Within harmonic transition-state theory on RPBE//rev-vdW-DF2, the reaction AlHI2* → AlI2* + H* on Al-terminated D023-ZrAl3(110) is found to have a log10 of the forward rate constant in s⁻¹ (200 °C) of 10.5, a log10 of the forward rate constant in s⁻¹ (300 °C) of 11.1, a log10 of the forward rate constant in s⁻¹ (400 °C) of 11.4, a log10 of the backward rate constant in s⁻¹ (300 °C, per site at unit coverages) of 11.6 and a log10 of the reaction probability per collision from the gas (300 °C) of 0.0. Within harmonic transition-state theory on r²SCAN+rVV10//rev-vdW-DF2, the reaction Ru(dmpd)2* + O* → Ru(CH3C(CH)CHC(CH2)CH3)(dmpd)* + OH* on Ru(0001) precovered with 5.0 O per nm² (1.59 nm² cell, dmpd: 2,4-dimethylpentadienyl) (remark: the same calculation in rev-vdW-DF2 missed its lab check on clean surfaces' barriers; may be too fast, as any rise to the separated fragments isn't counted) is found to have a log10 of the forward rate constant in s⁻¹ (200 °C, per site at unit coverages) of 0.9, a log10 of the forward rate constant in s⁻¹ (300 °C, per site at unit coverages) of 3.0 and a log10 of the forward rate constant in s⁻¹ (400 °C, per site at unit coverages) of 4.5. Within harmonic transition-state theory on r²SCAN+rVV10//rev-vdW-DF2, the reaction Ir(Cp)* + O* → Ir* + cyclo[CH(O)CHCHCHCH]* on Ir(100) (remark: the same calculation in rev-vdW-DF2 missed its lab check on barriers; the saddle is only one stage's, and another may be higher; DFT didn't follow the whole path; the saddle is mainly another motion than the bond's breaking) is found to have a log10 of the forward rate constant in s⁻¹ (200 °C, per site at unit coverages) of -9.4, a log10 of the forward rate constant in s⁻¹ (300 °C, per site at unit coverages) of -5.8, a log10 of the forward rate constant in s⁻¹ (400 °C, per site at unit coverages) of -3.2 and a log10 of the backward rate constant in s⁻¹ (300 °C, per site at unit coverages) of 1.5. Within harmonic transition-state theory on r²SCAN+rVV10//rev-vdW-DF2, decomposition of SiCl4* to SiCl3* + Cl* on Ru/Si-terminated RuSi(110) in the CsCl structure type, preloaded with 6.2 Cl/nm² (in-plane cell area 0.97 nm²) (remark: the same calculation in rev-vdW-DF2 missed its lab check on clean surfaces' barriers; the search may have missed a lower arrangement of the layer; may be too fast, as any rise to the separated fragments isn't counted; DFT didn't follow the whole path) is found to have a log10 of the forward rate constant in s⁻¹ (200 °C) of -8.2, a log10 of the forward rate constant in s⁻¹ (300 °C) of -4.7, a log10 of the forward rate constant in s⁻¹ (400 °C) of -2.3 and a log10 of the reaction probability per collision from the gas (300 °C, if the layer doesn't block it) of -17.6. the reaction SiBr3I* → SiBr3* + I* on Mo/Si-terminated tetragonal MoSi2(110) was studied in harmonic transition-state theory on optB88-vdW//rev-vdW-DF2 (remark: the same calculation in rev-vdW-DF2 missed its lab check on barriers; the barrier may be too low, as DFT didn't follow the whole path), where its log10 of the forward rate constant in s⁻¹ (200 °C) equals 9.0, its log10 of the forward rate constant in s⁻¹ (300 °C) equals 9.6, its log10 of the forward rate constant in s⁻¹ (400 °C) equals 10.0, its log10 of the backward rate constant in s⁻¹ (300 °C, per site at unit coverages) equals 4.4 and its log10 of the reaction probability per collision from the gas (300 °C) equals 0.0. the transfer of one H atom from adsorbed Cp to the Al-terminated NiAl(100) surface to leave adsorbed cyclo[CCHCHCHCH] was studied in harmonic transition-state theory on optB88-vdW//rev-vdW-DF2 (remark: the same calculation in rev-vdW-DF2 missed its lab check on barriers; a much lower path may exist), where its log10 of the forward rate constant in s⁻¹ (200 °C) equals -2.8, its log10 of the forward rate constant in s⁻¹ (300 °C) equals 0.0, its log10 of the forward rate constant in s⁻¹ (400 °C) equals 1.9 and its log10 of the backward rate constant in s⁻¹ (300 °C, per site at unit coverages) equals 0.1. Within harmonic transition-state theory on RPBE//rev-vdW-DF2, the reaction RhCp(CO)2* → Rh(CO)2* + (Cp)* on Rh(111) precovered with 7.6 CO per nm² (in-plane cell area 1.57 nm²) (remark: DFT didn't follow the whole path; may be too fast, as any rise to the separated fragments isn't counted) is found to have a log10 of the forward rate constant in s⁻¹ (200 °C) of -13.1, a log10 of the forward rate constant in s⁻¹ (300 °C) of -8.6, a log10 of the forward rate constant in s⁻¹ (400 °C) of -5.5 and a log10 of the reaction probability per collision from the gas (300 °C, if the layer doesn't block it) of -27.7. Within harmonic transition-state theory on optB88-vdW//rev-vdW-DF2, the reaction Mo(cyclo[CCHCHCHCH])(CO)2(NO)* → Mo(CO)2(NO)* + cyclo[CCHCHCHCH]* on Mo(110) (remark: the same calculation in rev-vdW-DF2 missed its lab check on barriers; a ligand is bound by another atom than usual; an adsorbate's ring lies on the surface, and has nearly left its metal; the barrier may be far too high, as the path may not begin at the reactant's lowest pose) is found to have a log10 of the forward rate constant in s⁻¹ (200 °C) of -0.3, a log10 of the forward rate constant in s⁻¹ (300 °C) of 2.0 and a log10 of the forward rate constant in s⁻¹ (400 °C) of 3.7.